We ran HSE06 on r2SCAN geometries on an H atom (neighbours Ga at 1.61 Å (which has 3 O), Zn at 2.16 Å (4 O), In at 2.26 Å (5 O); nearest O at 2.42 and 2.67 Å) at an O vacancy holding one H (charge 0; as H on metal; the missing O was bonded to 1 In, 2 Ga and 1 Zn; nearest metals Ga at 1.8 Å, Zn at 2.1 Å, In at 2.3 Å, Ga at 2.4 Å and In at 3.3 Å) in amorphous InGaZnO4 (remark: a learned potential made the glass; it may ionize in a larger cell; this form is never the stable one in HSE06) and found that its net s spin on the atom (in its PAW sphere) is 0.001 electrons.
When an O atom (neighbours Ga at 1.85 Å (which has 3 O), In at 2.23 Å (5 O), In at 2.27 Å (6 O); 3.12 Å from the defect) at an O vacancy with one H 2.6 Å away (charge 0; as H on metal; the missing O was bonded to 2 In and 1 Ga; the metals nearest to the vacant site are Ga at 1.9 Å, In at 2.3 Å, In at 2.3 Å, Ga at 3.0 Å and In at 3.4 Å) in amorphous In-Ga-O with In:Ga = 3:1 is calculated with LAK on r2SCAN geometries (remark: a learned potential made the glass; this form is never the stable one in HSE06), the net s spin on the atom (in its PAW sphere) is 0.006 electrons and the net p spin on the atom (in its PAW sphere) is 0.078 electrons.
We ran HSE06 on r2SCAN geometries on an In atom (neighbours O at 2.07, 2.14, 2.14, 2.17, 2.23 and 2.57 Å; nearest metal Ga at 2.94 Å; 5.16 Å from the defect) at an O vacancy holding one H (charge 0; as H on metal; the missing O was bonded to 1 In, 1 Ga and 1 Zn; nearest metals Ga at 1.8 Å, Zn at 2.2 Å, In at 2.5 Å, Zn at 3.2 Å and Ga at 3.2 Å) in amorphous indium gallium zinc oxide with an atomic ratio of In:Ga:Zn = 1:2:1 (remark: a learned potential made the glass; this form is never the stable one in HSE06) and found that its net s spin on the atom (in its PAW sphere) is 0.002 electrons, its net p spin on the atom (in its PAW sphere) is 0.001 electrons and its net d spin on the atom (in its PAW sphere) is 0.000 electrons.
When an H atom (neighbours Zn at 1.71 Å (which has 3 O), Zn at 1.75 Å (3 O), In at 2.30 Å (2 O); nearest O at 2.82 and 2.95 Å) at an O vacancy holding one H (charge 0; as H on metal; the missing O was bonded to 1 In and 2 Zn; nearest metals Zn at 1.8 Å, Zn at 1.9 Å, In at 2.5 Å, Zn at 2.8 Å and In at 3.0 Å) in amorphous indium gallium zinc oxide with an atomic ratio of In:Ga:Zn = 1:1:4 is calculated with DFT (r2SCAN) (remark: a learned potential made the glass; this form is never the stable one in HSE06), the net s spin on the atom (in its PAW sphere) is 0.024 electrons.
When a Ga atom (neighbours O at 1.83, 1.86, 1.87 and 1.88 Å; nearest metal Zn at 3.02 Å; 4.62 Å from the defect) at an O vacancy (charge +1; the missing O was bonded to 2 Ga and 1 Zn; nearest metals Ga at 1.9 Å, Zn at 2.5 Å, Zn at 2.9 Å, Ga at 3.2 Å and Ga at 3.5 Å) in amorphous Ga-Zn oxide (Ga:Zn = 2:1) is calculated with HSE06 on r2SCAN geometries (remark: a learned potential made the glass; this form is never the stable one in HSE06), the net s spin on the atom (in its PAW sphere) is 0.012 electrons, the net p spin on the atom (in its PAW sphere) is 0.011 electrons and the net d spin on the atom (in its PAW sphere) is 0.001 electrons.
When an O atom (neighbours Zn at 2.07 Å (which has 4 O), In at 2.10 Å (3 O), In at 2.13 Å (5 O), In at 2.27 Å (6 O); 4.04 Å from the defect) at an O vacancy holding one H (charge 0; as H on metal; the missing O was bonded to 3 In; nearest metals In at 2.1 Å, In at 2.2 Å, In at 2.8 Å, In at 2.9 Å and In at 3.5 Å) in amorphous In-Zn-O with In:Zn = 2:1 is calculated with LAK on r2SCAN geometries (remark: a learned potential made the glass; the structure isn't a minimum in HSE06; this form is never the stable one in HSE06), the net s spin on the atom (in its PAW sphere) is 0.007 electrons and the net p spin on the atom (in its PAW sphere) is 0.094 electrons.
We ran DFT (r2SCAN) on an O atom (neighbours Ga at 2.03 Å (which has 5 O), In at 2.07 Å (4 O), In at 2.10 Å (5 O), In at 2.29 Å (6 O); 3.58 Å from the defect) at an O vacancy holding one H (charge 0; as H on metal; the missing O was bonded to 4 In; nearest metals In at 1.9 Å, In at 2.0 Å, In at 2.5 Å, In at 2.9 Å and In at 4.1 Å) in amorphous indium gallium zinc oxide with an atomic ratio of In:Ga:Zn = 10:1:1 (remark: a learned potential made the glass; it may ionize in a larger cell; this form is never the stable one in HSE06) and found that its net s spin on the atom (in its PAW sphere) is 0.004 electrons and its net p spin on the atom (in its PAW sphere) is 0.041 electrons.
We ran DFT (r2SCAN) on an H atom (neighbours Ga at 1.63 Å (which has 3 O), Ga at 2.03 Å (3 O); nearest O at 2.85 and 2.93 Å) at an O vacancy holding one H (charge 0; as H on metal; the missing O was bonded to 3 Ga; nearest metals Ga at 1.9 Å, Ga at 2.0 Å, Ga at 2.4 Å, Zn at 2.9 Å and Zn at 3.4 Å) in amorphous Ga-Zn-O with Ga:Zn = 1:1 (remark: a learned potential made the glass; it may ionize in a larger cell; this form is never the stable one in HSE06) and found that its net s spin on the atom (in its PAW sphere) is -0.007 electrons.
When an In atom (neighbours O at 2.08, 2.13, 2.17 and 2.27 Å; H at 2.00 Å; nearest metal Zn at 3.01 Å; 2.0 Å from the defect) at an O vacancy holding one H (charge 0; as H on metal; the missing O was bonded to 2 In and 2 Zn; nearest metals In at 1.7 Å, In at 2.1 Å, Zn at 2.5 Å, Zn at 2.7 Å and Zn at 2.9 Å) in amorphous In-Ga-Zn oxide (In:Ga:Zn = 5:1:6) is calculated with HSE06 on r2SCAN geometries (remark: a learned potential made the glass; it may ionize in a larger cell; this form is never the stable one in HSE06), the net s spin on the atom (in its PAW sphere) is 0.015 electrons, the net p spin on the atom (in its PAW sphere) is 0.021 electrons and the net d spin on the atom (in its PAW sphere) is 0.009 electrons.
We ran DFT (r2SCAN) on an In atom (neighbours O at 2.09, 2.11, 2.11, 2.15 and 2.31 Å; nearest metal Ga at 3.09 Å; 4.06 Å from the defect) at an O vacancy holding one H (charge 0; as H on metal; the missing O was bonded to 2 In and 2 Ga; nearest metals Ga at 1.7 Å, Ga at 2.3 Å, In at 2.4 Å, In at 2.6 Å and Ga at 3.6 Å) in amorphous In-Ga-O with In:Ga = 1:2 (remark: a learned potential made the glass; it may ionize in a larger cell; this form is never the stable one in HSE06) and found that its net s spin on the atom (in its PAW sphere) is 0.004 electrons, its net p spin on the atom (in its PAW sphere) is 0.002 electrons and its net d spin on the atom (in its PAW sphere) is 0.001 electrons.
We ran DFT (r2SCAN) on a Zn atom (neighbours O at 1.87 and 1.99 Å; nearest metal Zn at 2.98 Å; 3.3 Å from the defect) with the most spin in its sphere at an O vacancy holding one H (charge 0; as H on metal; the missing O was bonded to 2 Ga and 1 Zn; nearest metals Ga at 1.7 Å, Zn at 2.0 Å, Ga at 2.9 Å, Zn at 3.0 Å and Zn at 3.3 Å) in amorphous Ga-Zn-O with Ga:Zn = 1:5 (remark: a learned potential made the glass; it may ionize in a larger cell; this form is never the stable one in HSE06) and found that its net s spin on the atom (in its PAW sphere) is 0.138 electrons, its net p spin on the atom (in its PAW sphere) is 0.061 electrons and its net d spin on the atom (in its PAW sphere) is -0.004 electrons.
When an O atom (neighbours Ga at 1.89 Å (which has 4 O), Zn at 2.00 Å (4 O), In at 2.10 Å (5 O), Ga at 2.20 Å (3 O); 3.98 Å from the defect) at an O vacancy holding one H (charge 0; as H on metal; the missing O was bonded to 1 In, 1 Ga and 1 Zn; nearest metals In at 2.0 Å, Zn at 2.2 Å, Ga at 2.4 Å, Zn at 3.1 Å and Zn at 3.2 Å) in amorphous indium gallium zinc oxide with an atomic ratio of In:Ga:Zn = 1:1:2 is calculated with DFT (r2SCAN) (remark: a learned potential made the glass; it may ionize in a larger cell; this form is never the stable one in HSE06), the net s spin on the atom (in its PAW sphere) is 0.007 electrons and the net p spin on the atom (in its PAW sphere) is 0.031 electrons.
We ran HSE06 on r2SCAN geometries on an In atom (neighbours O at 2.03, 2.12, 2.20, 2.22 and 2.25 Å; nearest metal Zn at 3.14 Å; 2.03 Å from the defect) at an O vacancy with one H 2.4 Å away (charge 0; as H on metal; the missing O was bonded to 2 In, 1 Ga and 1 Zn; the metals nearest to the vacant site are In at 2.0 Å, In at 2.0 Å, In at 2.6 Å, In at 3.3 Å and Ga at 3.5 Å) in amorphous indium gallium zinc oxide with an atomic ratio of In:Ga:Zn = 5:1:3 (remark: a learned potential made the glass; the structure isn't a minimum in HSE06; it may ionize in a larger cell; this form is never the stable one in HSE06) and found that its net s spin on the atom (in its PAW sphere) is 0.036 electrons, its net p spin on the atom (in its PAW sphere) is 0.027 electrons and its net d spin on the atom (in its PAW sphere) is 0.010 electrons.
We ran HSE06 on r2SCAN geometries on an O atom (neighbours Ga at 1.83 Å (which has 4 O), Ga at 1.84 Å (3 O), In at 2.15 Å (5 O); 2.96 Å from the defect) at an O vacancy holding one H (charge 0; as H on metal; the missing O was bonded to 1 In and 2 Ga; nearest metals Ga at 1.7 Å, Ga at 1.9 Å, In at 2.4 Å, Ga at 3.4 Å and Zn at 3.5 Å) in amorphous indium gallium zinc oxide with an atomic ratio of In:Ga:Zn = 1:4:1 (remark: a learned potential made the glass; it may ionize in a larger cell; this form is never the stable one in HSE06) and found that its net s spin on the atom (in its PAW sphere) is 0.008 electrons and its net p spin on the atom (in its PAW sphere) is 0.039 electrons.
When an O atom (neighbours Ga at 1.95 Å (which has 4 O), Zn at 2.02 Å (5 O), Zn at 2.11 Å (4 O), Zn at 2.24 Å (4 O); 1.94 Å from the defect) at an O vacancy holding one H (charge 0; as H on metal; the missing O was bonded to 1 Ga and 3 Zn; nearest metals Zn at 1.5 Å, Ga at 2.0 Å, Zn at 2.5 Å, Ga at 3.1 Å and Zn at 3.1 Å) in amorphous indium gallium zinc oxide with an atomic ratio of In:Ga:Zn = 1:3:6 is calculated with HSE06 on r2SCAN geometries (remark: a learned potential made the glass; this form is never the stable one in HSE06), the net s spin on the atom (in its PAW sphere) is 0.009 electrons and the net p spin on the atom (in its PAW sphere) is 0.122 electrons.
When an In atom (neighbours O at 2.02, 2.15, 2.15 and 2.61 Å; nearest metal Ga at 2.94 Å; 2.02 Å from the defect) with the most spin in its sphere at an O vacancy with one H 2.4 Å away (charge 0; as H on metal; the missing O was bonded to 2 In, 1 Ga and 1 Zn; the metals nearest to the vacant site are In at 2.0 Å, In at 2.1 Å, Ga at 2.2 Å, Zn at 2.5 Å and Zn at 3.6 Å) in amorphous indium gallium zinc oxide with an atomic ratio of In:Ga:Zn = 1:3:2 is calculated with DFT (r2SCAN) (remark: a learned potential made the glass; this form is never the stable one in HSE06), the net s spin on the atom (in its PAW sphere) is 0.145 electrons, the net p spin on the atom (in its PAW sphere) is 0.091 electrons and the net d spin on the atom (in its PAW sphere) is 0.001 electrons.
We ran LAK on r2SCAN geometries on an O atom (neighbours Ga at 1.85 Å (which has 4 O), Ga at 1.89 Å (4 O), Ga at 1.94 Å (3 O); 3.32 Å from the defect) at an O vacancy with one H 2.1 Å away (charge 0; as H on metal; the missing O was bonded to 3 Ga; the metals nearest to the vacant site are Ga at 1.7 Å, Ga at 2.2 Å, Ga at 2.4 Å, Ga at 3.2 Å and Ga at 3.4 Å) in amorphous In-Ga-O with In:Ga = 1:5 (remark: a learned potential made the glass; this form is never the stable one in HSE06) and found that its net s spin on the atom (in its PAW sphere) is 0.009 electrons and its net p spin on the atom (in its PAW sphere) is 0.055 electrons.